* TaTi3C4 in Pm-3m: LAK DOS near E_F (about ±0.4 eV) 0.224 states/eV per atom
* MoPt6Pd in P4/mmm, neutral palladium-on-molybdenum antisite (PdMo), 32 atoms per supercell: r²SCAN+SOC DOS near E_F (about ±0.4 eV) 1.030 states/eV per atom